DFT results

formula, symmetry, case, functional, remark, total magnetic moment per atom [μB/atom]
ErVO4, I41/a, -, HSE06, -, 0.50
NbVAu10, C2/m, -, r2SCAN, not the ground state, 0.11
Fe2C, -, "(010)-oriented slab, ~10 Å thick, outermost Fe replaced by Mn", HSE06, -, 1.59
Pr2Fe2O3Se2, I4/mmm, -, HSEsol, -, 1.33
NpSb2, Cmce, -, SOGGA, -, 1.24
YIr2O6, P-31m, "(11-20)-oriented surface, 10.4-Å-thick slab", PBEsol, "not the ground state; doubtful: the cells may differ in a second way, such as a distortion that only some of them made, so their differences needn't come from the stated change", 0.00
Fe6AlGaB, P-6, -, MS-B86bl, -, 1.50
CuTa2O6, Imm2, "(100)-oriented surface, 5.7-Å-thick slab", r2SCAN+D3(BJ)-ATM, -, 0.11
FeCo2NiPd, P-1, -, r2SCAN, -, 1.51
Na2CrF4, P21/c, -, vdW-DF-C09, -, 0.57
HfZrTiVTe8, Cm, -, r2SCAN+rVV10, -, 0.12
Co2Pd3Ni, P3m1, "(11-20)-oriented surface, 5.3-Å-thick slab", r2SCAN, -, 0.94